Calculated properties

bare Si0.5Ge0.5(100), with buckled dimers (p(2×2)), C atom (bonded to H, 2 C and Ru; one of 8 alike) of intact adsorbed RuCp2, coverage 0.82 per nm² | r²SCAN ΔSCF on r²SCAN+rVV10 geometries (remark: not checked against measurements; one random arrangement of the alloy; partly dissociated, with a bond stretched by over 18%) | initial-state part of the C 1s shift (relative to C bonded to H, 2 C and Ru in gaseous RuCp2) 1.79 eV
(0001) surface of β-Si3N4 bearing 6.0 OH and 6.0 NH per square nanometer, band of the symmetric C-H stretch of CH3 bonded to Si (3 modes per cell) at the reacting site after the step O-H* + SiMe3(NMe2) → O-SiMe3* + HNMe2, supercell cross-section 1.5 nm² | GGA-PBEsol (remark: not checked against measurements; the product may have lower forms) | infrared intensity per cell for polarization perpendicular to the surface 2.2 km/mol
Al3Ir in #194, free-standing (0001) nanofilm (thickness 0.77 nm), 6 atomic layers thick, Al outermost and Al/Ir second on each side, 1.32 Å apart before relaxation, current in the [1-100] direction at 300 K | PBEsol on rescaled r²SCAN geometries (remark: not checked against measurements) | ballistic conductance per unit width 5.54 G₀/nm | ballistic Landauer conductance per cross-sectional area G/A 0.555 ×10¹⁵ S/m² | ballistic conductance per area normalized to the bulk value 2.10 | ratio of electrical conductivity to that of the bulk for a common constant relaxation time 2.16 | relative contribution of the higher-conductance spin channel to the ballistic conductance 50 %
sapphire (Al2O3), Re substitutional on Al (ReAl), charge +2, spin 1, about C1 symmetry, nucleus: O with 3 Al at 1.88 to 2.05 Å and 1 Re at 1.95 Å, 1.95 Å from the atom with the most spin | r²SCAN on HSE06 geometries | nuclear quadrupole coupling constant of ¹⁷O -2.93 MHz | N↑ − N↓ in the atom's Voronoi cell 0.132 electrons
2H-MoTe2 (P63/mmc) substitutionally doped with tantalum to 5.4×10²⁰ cm⁻³ (4.17% of the molybdenum sites), layered bulk crystal, periodic neutral dopants, pristine r2SCAN+rVV10 cell, no SOC | HSE06 on r²SCAN+rVV10 geometries (remark: not checked against measurements; the sampled k-points may miss some valleys) | εv − εF for the undoped host with a jellium background at matched hole concentration 0.146 eV
antipolar orthorhombic (Pbca) ZrO2, clamped to the polar phase's (101) plane at +2% biaxial strain, in its own lowest orientation | r²SCAN+rVV10 | cell volume per cation 34.55 Å3 | mean in-plane stress (tensile positive) 8.2 GPa
interstitial O near the a-HfO2/a-In3GaZn2O8 interface, a-HfO2 side, 5.9 Å from interface 1, nearest neighbors 2 Hf and 1 O (q = +2), 3 Hf (q = -2) | TASK (remark: one site in one model; one charge is only metastable; the glass itself may hold the carrier; includes a wider rearrangement of the stack; the defect moves or rebonds away from this site; not converged with the cell's size; its depth differs with its charge; the same calculation in HSE06 missed its lab check) | -1/-2 trap level above the valence band edge of amorphous In3GaZn2O8 -0.06 eV
adsorbate-free Ir(111), band of the Mo-Cl stretch of Cl bonded to Ir and Mo (one mode per cell) at the reacting site after the step MoO2Cl2 → MoOCl2* + O*, supercell cross-section 1.0 nm² | rev-vdW-DF2 (remark: such values missed their lab check in r2SCAN+rVV10; the product may have lower forms) | band position (harmonic approximation) 341 cm⁻¹
bixbyite In2O3 in Ia-3, N on O's site | r²SCAN with HSE06 band edges (remark: an unsure finite-size correction; the host's gap may be too narrow; this method missed its lab check) | (+5/+3) CTL above the VBM 0.61 eV | (+5/+3) CTL below the CBM 1.99 eV
gaseous GaMe2(SiMe3), name: dimethyl(trimethylsilyl)gallium | G0W0@ωB97X-D3(BJ)//ωB97X-D3(BJ) | vertical ionization energy from occupied level 1 (counted from the HOMO, degenerate levels as one) 8.5 eV
an O vacancy with added 2 F near the interface of monoclinic HfO2(001) on amorphous SiO2, 1.5 Å into the monoclinic HfO2 from interface 1 | HSE06 hybrid DFT (remark: one site in one model) | total spin magnetization in charge state -1 1 μB | Hirshfeld spin on the main spin-bearing atom, Hf, q = -1 0.58 μB
amorphous In-Zn mixed oxide with a molar In-to-Zn ratio of 2:1, O atom (neighbours Zn at 2.03 Å (which has 4 O), In at 2.17 Å (5 O), In at 2.18 Å (5 O), In at 2.31 Å (5 O)), non-defective cell, melt-quench realization 4, spectrum broadened by 1 eV, photon energies calibrated using the experimental ZnO peak | LAK with a full core hole on r²SCAN geometries (remark: not checked against measurements; a learned potential made the glass) | oxygen K-edge photoabsorption cross section at peak 1 of 2 1.21 Mb | σ_abs at O K-edge peak 2 of 2 0.74 Mb
O2 adsorbed on graphite(0001), coverage 0.77 per nm², intact | r²SCAN+rVV10 | Bader charge on the adsorbate (net, positive for electron loss) -0.02 e | work function change upon adsorption 0.07 eV | size of the Hirshfeld-partitioned spin moment on the adsorbed species 1.98 μB
excess W atom dissolved in OSG (SiCOH) with 1 methyl : 3 Si, charge state 0, ground-state site in each structural model, averaged over models | r2SCAN meta-GGA (remark: the glass is a bond-switching model) | QTAIM charge of W 1.57 e | total magnetic moment 2 μB
gas-phase reaction of NiCl2 with H2S giving the oxidative-addition product NiH(SH)Cl2 | ωB97X-D3(BJ) (remark: spin-contaminated; a species has a lower, rearranged form) | distance in the product between the formerly bonded S and H atoms 3.77 Å | S-H Mayer BO (cleaved bond, product) 0.05 | product Ni-S bond length (bond formed by the reaction) 2.36 Å | Mayer bond order of the new Ni-S bond in the product 0.50 | product Ni-H bond length (bond formed by the reaction) 1.42 Å | Mayer bond order of the new Ni-H bond in the product 0.78
excess fluorine atom in a-W2C, in one cell, at the highest saddle of the easiest endless path, with nearby atoms W 2.13, W 2.18, W 2.24, C 2.26, C 2.40, W 2.48, W 2.65, W 2.72 Å away, without zero-point energy | r2SCAN meta-GGA (remark: not checked against measurements; a most stable site has a host atom moved to another place, and a lower one may have been missed; for H in metallic glasses such barriers are mostly above the measured ones; a learned potential made the glass) | activation energy for diffusion 2.42 eV